First-principles data

When KZnN (0001) (P6_3/mmc) is calculated with r2SCAN meta-GGA, the surface energy is 0.45 J m⁻².

When SrHfV2O8 (P2_1/c) is calculated with r2SCAN+U, the average volume per atom is 11.8 Å³/atom.

When LiIn5P4Te2 (R3m) is calculated with r2SCAN meta-GGA, the ρ is 4.76 g/cm^3, the formation energy with respect to competing phases is 77 meV per atom, the crystal binding energy relative to isolated atoms is 3.07 eV per atom and the Fermi-level density of states is 0.09 per eV per atom.

When MgCdGeO4 (Pnma) (carriers: electrons) is calculated with HSE06 with spin-orbit coupling where it matters, the CBM effective mass is 0.33 m0.

We ran HSE06 with spin-orbit coupling where it matters, averaged at 300 K, over all directions on GeSi2As3 (Cmc21) (carriers: holes) and found that its average effective mass of holes with the HSE06 hybrid functional is 0.26 m0.

When FeCrF6 (R-3) is calculated with r2SCAN+U, the bulk modulus K is 36 GPa.

We ran r2SCAN meta-GGA on Zr2CCl2 (P-3m1) and found that its total magnetic moment per atom is 0.00 Bohr magnetons per atom.

We ran r2SCAN+rVV10 on K2ZrSb2Se6 (C2/m) and found that its average volume per atom is 29.8 Å³/atom.

We ran r2SCAN meta-GGA on Cs2Rb3KTa2O8 (R3) and found that its calculated smallest valence-to-conduction band separation at the same k-point is 4.12 eV.

When InWO4 (Cmmm) is calculated with HSE06, on the structure from r2SCAN+U, the ε∞ is 4.77.

We ran r2SCAN meta-GGA on Ga2Te (113) (P4_2/ncm) and found that its surface energy is 0.53 J m⁻².

We ran r2SCAN meta-GGA on C1b MgAgAs (110) and found that its surface energy is 0.65 J m⁻².